Task: estimate the HSE06 + one-dimensional multiphonon theory result for sulfur on the oxygen site (SO) in ordered Hf0.5Zr0.5O2 (space group Pc) (O site, 2 Hf + 1 Zr neighbours at a mean 2.11 Å, net moment 0 μB at charge +2 and 1 μB at charge +1, metastable form at charge +1) (remark: a lower electronic state was found; one charge is never the lowest (negative U); the carrier changes its orbital on the way; one vibration describes it poorly; from an extrapolated curve; other routes probably dominate; such values missed their lab check badly, and real capture can be far faster).
Answer: electron capture cross section by direct multiphonon emission at 300 K for the defect in charge state +2 6.9e-15 cm², electron capture cross section by direct multiphonon emission at 150 K for the defect in charge state +2 1.4e-14 cm², electron capture cross section by direct multiphonon emission at 450 K for the defect in charge state +2 4.6e-15 cm², direct multiphonon rate coefficient for electron capture at T = 300 K into the defect with initial charge q = +2 6e-08 cm³/s and Ea of the electron capture cross section around 300 K, defect initially in charge state +2 -0.03 eV